LaPd4Zn (space group P-6m2) by GAM => enthalpy of formation -0.5 eV atom⁻¹
alpha-strontium metasilicate (space group No. 15), uniaxial [010] strain of +1.2% by DFT (r2SCAN) => energy relative to the unstrained structure 0.461 meV per atom, longitudinal stress in uniaxial tension (+) or compression (−) 0.994 GPa
tetragonal cadmium mercury titanium selenide (CdHgTiSe4) (space group No. 82) by DFT (PBEsol) => calculated band gap 0.7 eV
monoclinic Ge6Se5Te (space group No. 12), under 8 GPa pressure by BLYP => V/N 23 Å^3/atom